Simulation summary

With ωB97X-D3(BJ), we obtain for gaseous NiCl2(py)⁻ (doublet, anion of: dichloro(pyridine)nickel) a Ni-Cl distance (center to ligand) of 2.257 Å, a Ni-N distance of 2.029 Å, a Cl-Ni-Cl angle of 154 degrees and a Cl-Ni-N angle of 103 degrees.

Calculations on the gas-phase reaction Si(NHtBu)4 → Si(NHtBu)3 + NHtBu with PBE0-D3(BJ) (remark: not checked against measurements) yield a bond dissociation enthalpy at 298 K of 407.6 kJ/mol and a reaction entropy at 298 K and 1 bar of 212 J/(mol K).

Calculations on interstitial molecular O2 in amorphous indium gallium oxide (In:Ga = 1:5) (site next to a void, relaxing at q = 0 to triplet O2 with one O–Ga bond of 2.34 Å and no metal bond on the other O) with HSE06 (relaxed in HSE06) (remark: a learned potential made the glass; not checked against measurements, and a related check on crystals missed; one site in one model) yield an effective correlation energy U of 0.71 eV.

Calculations on gaseous [BMe2(OH)]2 with PBE0-D3(BJ) yield a shortest B-C distance (centre to ligand) of 1.565 Å, a longest B-C distance (centre to ligand) of 1.580 Å, a shortest B-O distance (centre to ligand) of 1.357 Å, a longest B-O distance (centre to ligand) of 1.373 Å, an intrinsic atomic orbital charge on the central B of 0.50 e and a Bader charge on the central B of 2.13 e.

Calculations on an O atom (neighbours Zn at 1.95 Å (which has 4 O), Zn at 2.11 Å (4 O), In at 2.11 Å (6 O), In at 2.13 Å (5 O); 2.34 Å from the defect) at interstitial H (charge -1; as H on metal; nearest metals Zn at 1.6 Å, Zn at 1.7 Å, Zn at 2.9 Å, Zn at 3.1 Å and In at 3.3 Å) in amorphous InGaZnO4 with a low mass density of 5.53 g cm⁻³ with HSE06 on r2SCAN geometries (remark: such values missed their lab check; a learned potential made the glass; usually not the lowest form at this charge; the sign means little, as η is near 1) yield a quadrupole coupling C_Q of ¹⁷O of -1.91 MHz and a field-gradient asymmetry η of 0.88.

Calculations on a gain peak (mostly the antisymmetric deformation of CH3 bonded to Si) in the infrared difference spectrum (after less before, reacting groups only, field normal to the surface, 20 cm-1 line width) of the step O-H* + SiMe3(NMe2) → O-SiMe3* + HNMe2 on hydroxylated bixbyite-type In2O3(111) (3.4 bridging OH nm⁻²) (computational cell 1.8 nm² in area) with r2SCAN+rVV10 (remark: not checked against measurements; noisy force constants; the product may have lower forms) yield an infrared intensity gained (per cell, as that of one line of the same height) of 4.9 km/mol.

With r2SCAN-D4//ωB97X-D3(BJ), we obtain for the gas-phase dissociative ionization e⁻ + AlMe2(OCH2CF3) → AlMe(OCH2CF3)⁺ (rearranged) + CH3 + 2 e⁻ (remark: not checked against measurements) a thermochemical threshold energy at 0 K of 9.38 eV.

Calculations on CH3C(CH2)NC on the mixed nickel/silicon-terminated NiSi (111) surface with r2SCAN+rVV10//rev-vdW-DF2 (remark: the same calculation in rev-vdW-DF2 missed its lab check; the surface itself rearranges) yield a formation energy (against CH4(g), NH3(g) and H2(g)) of 4.27 eV.

With r2SCAN+rVV10, we obtain for an O atom (bonded to C, and to 2 Al of the surface) of intact adsorbed acetone on clean (110)-oriented NiAl surface (surface coverage 1.08 nm⁻²) a bond length O-C of 1.48 Å, a shortest bond length O-Al (to the surface) of 1.91 Å, a longest bond length O-Al (to the surface) of 1.92 Å and a height above the adsorbate-free surface's top heavy atom of 1.3 Å.

With HSE06 ΔSCF on r2SCAN+rVV10 geometries, we obtain for a Si atom (in F2Si; bonded to 2 F, and to O and Si of the surface) of reacted SiF2 (inserted into a surface Si-O bond) on am-SiO2 with a surface OH concentration of 4.1 per nm² (surface coverage 0.69 nm⁻²) (remark: not checked against measurements; one small patch, and a learned potential made the glass; the surface is metastable, as it has a lower form; other products may be lower) a core-level Si 2p3/2 binding-energy shift (relative to Si bonded to 2 F in gaseous SiF2) of -1.72 eV.

Calculations on Ir_Ga in CuAu-I ordered In0.5Ga0.5As (total magnetic moment 0 μB for q = +2 and 1 μB for q = +1) with DD-r2SCAN (remark: such values missed their lab check) yield a relaxation energy (charge +2, from the geometry of charge +1) of 0.14 eV, a Huang Rhys factor (charge +2, from the geometry of charge +1) of 11, an effective phonon energy (charge +2, along the +2/+1 configuration coordinate) of 11 meV, a relaxation energy (charge +1, from the geometry of charge +2) of 0.14 eV, a Huang Rhys factor (charge +1, from the geometry of charge +2) of 11 and an effective phonon energy (charge +1, along the +2/+1 configuration coordinate) of 12 meV.

With DFT (r2SCAN), we obtain for C on Si's site next to interstitial O in 4H-SiC (P63mc) (4H polytype, charge 0, C1 symmetry, local vibrational mode: the 3rd highest of 6, mostly of atoms other than the defect's O and C, in a phonon gap) (remark: its lab check passed, but had no case like this) a harmonic wavenumber of 702 cm-1.

With hybrid DFT (HSE06), we obtain for Y_Ge in germanium (defect charge +1, Y relaxes away from the ideal site) (remark: from a small supercell, whose images affect the defect strongly; rough, as an atom is too loosely held to be harmonic) an on-site force constant of Y (softest direction) of 4.1 eV/Å², an on-site force constant of Y (intermediate direction) of 6.3 eV/Å² and an on-site force constant of Y (stiffest direction) of 12.9 eV/Å².

With rev-vdW-DF2, we obtain for O in place of one Rh atom 1.2 Å below the Rh(110) surface (O relaxes off the site) (remark: metastable, as the impurity lies lower away from the site) a height of O above the clean surface's top atoms of 0.54 Å, a displacement of O from the lattice site of 1.79 Å, a distance from O to the nearest Rh of 1.98 Å, a Bader charge of O of -0.81 e and a largest displacement of a host atom of 0.48 Å.

Calculations on a Cl atom (in Cl2Hf; bonded to Hf) of the adsorbed product of the step O-H* + O-HfCl3* → (O)2HfCl2* + HCl (earlier: HfCl4 binds at O-H and loses Cl as HCl) on hydroxylated α-Al2O3 (0001) facet with bridge-bonded OH at a surface concentration of 15.3/nm² (surface coverage 0.73 nm⁻²) with r2SCAN ΔSCF on r2SCAN+rVV10 geometries (remark: not checked against measurements; the product may have lower forms) yield a core-level Cl 2p3/2 binding-energy shift (relative to Cl bonded to Hf in gaseous HfCl4) of -3.78 eV, an initial-state part of the Cl 2p3/2 shift (relative to Cl bonded to Hf in gaseous HfCl4) of -3.00 eV and a final-state (screening) part of the Cl 2p3/2 shift (relative to Cl bonded to Hf in gaseous HfCl4) of -0.78 eV.

Calculations on an O atom (bonded to 2 Ga and 2 Zn; to 1 Ga and 2 Zn without the defect; 2.40 Å from the defect) at an O vacancy (charge 0; the missing O was bonded to 3 Ga; nearest metals Ga at 1.4 Å, Ga at 1.5 Å, Ga at 2.1 Å, Ga at 3.2 Å and Ga at 3.3 Å) in amorphous oxide of Ga and Zn in the atomic ratio 5:1 with LAK on r2SCAN geometries (remark: such values missed their lab check; a learned potential made the glass; the sign means little, as η is near 1) yield a quadrupole coupling C_Q of ¹⁷O of -2.31 MHz.